When a $\mathrm{Mo_{Hf}}$ center in Nb$_2$HfP (Cmcm) (on 1 of 6 sublattice sites) is calculated with MS-PBEl (remark: doubtful: it includes the strain energy of another functional's geometry), the substitution energy E$_{sub}$ is 1.5 eV.
When a $\mathrm{Sb_{As}}$ center (9-fold site) in Rh$_6$SrAs$_4$ (P$\bar{6}$m2) (on 1 of 12 sublattice sites) is calculated with PBEsol, the substitution energy E$_{sub}$ is 0.5 eV.
When a $\mathrm{O_{N}}$ center (site 2 of 2) in Ga$_7$N$_2$P$_2$As$_3$ (P1) (on 1 of 4 sublattice sites) is calculated with PBEsol (remark: doubtful), the substitution energy E$_{sub}$ is -1.9 eV.
When a $\mathrm{Sr_{Ba}}$ center (site 2 of 2) in NiBa$_2$P (R3m) (on 1 of 14 sublattice sites) is calculated with HSE06, the substitution energy E$_{sub}$ is 0.0 eV.
We ran PBEsol on a $\mathrm{Ir_{Pt}}$ center (next to 3 Hf, 1 In and 8 Pt) in InPt$_4$Hf (P2$_1$/m) (on 1 of 16 sublattice sites) and found that its substitution energy E$_{sub}$ is 0.8 eV.
When a $\mathrm{Zn_{Cd}}$ center in wurtzite-stannite SnCdCu$_2$S$_4$ (on 1 of 4 sublattice sites) is calculated with r2SCAN+SOC (remark: doubtful: it includes the strain energy of another functional's geometry), the substitution energy E$_{sub}$ is -0.2 eV.
When Zr substituting for W (site 1 of 2) in W2Ru5Co (Amm2) (1 in 8) is calculated with HSE06 (remark: doubtful: it includes the strain energy of another functional's geometry), the substitution energy E$_{sub}$ is 0.0 eV.
We ran PBEsol on a $\mathrm{As_{Sb}}$ center in Ga$_3$Ti$_7$Hf$_3$Sb$_3$ (P$\bar{6}$2m) (on 1 of 6 sublattice sites) and found that its substitution energy E$_{sub}$ is -1.1 eV.
We ran TM on a $\mathrm{Co_{Sc}}$ center in orthorhombic perovskite AlScO$_3$ (on 1 of 8 sublattice sites) (remark: doubtful: it includes the strain energy of another functional's geometry) and found that its substitution energy E$_{sub}$ is 7.5 eV.
We ran PBEsol on Pb substituting for Sn (site 3 of 3) in SnSi3 (Pm) (1 in 6) and found that its substitution energy E$_{sub}$ is 0.7 eV.
We ran TPSS on a $\mathrm{N_{O}}$ center in RuO$_2$ (P4$_2$/mnm) (on 1 of 16 sublattice sites) (remark: doubtful: it includes the strain energy of another functional's geometry) and found that its substitution energy E$_{sub}$ is 2.6 eV.
When a $\mathrm{F_{O}}$ center (site 4 of 8) in Ti$_4$LaCa$_3$O$_{12}$ (Pm) (on 1 of 24 sublattice sites) is calculated with SevenNet-l3i5 (machine-learned potential), the substitution energy E$_{sub}$ is 0.1 eV.